Simulation summary

## bare monoclinic-phase HfO₂ (1̄11) substrate, surface Hf atom (bonded to 7 O; 1.4 Å below the surface's top heavy atom; one of 3 alike)
HSE06 ΔSCF on r2SCAN+rVV10 geometries results
remark: its lab check passed, but had no case like this; its calibration, in a metal, may not carry over; less sure for a transition metal in a compound
Hf 4f7/2 core ionization energy (vacuum-level reference, calibrated using one measured peak): 21.30 eV

## (101) face of alpha-cristobalite SiO₂ carrying 4.9 hydroxyls per square nanometre as single silanols, Hf atom (in C6H20HfN3O3Zr; bonded to 2 O and 3 N) of the adsorbed product of the step Zr-O-H* + Hf(NMe2)4 → Zr-O-Hf(NMe2)3* + HNMe2 (earlier: ZrCl4 binds at O-H and loses Cl as HCl, then H2O replaces the grafted group's Cl with OH, releasing HCl (three times)), adsorbed at an areal density of 0.61/nm²
HSE06 ΔSCF on r2SCAN+rVV10 geometries results
remark: its lab check passed, but had no case like this; its calibration, in a metal, may not carry over; the product may have lower forms; less sure for a transition metal in a compound
BE(Hf 4f7/2) relative to E_vac of the surface prior to adsorption (single-line experimental calibration): 20.78 eV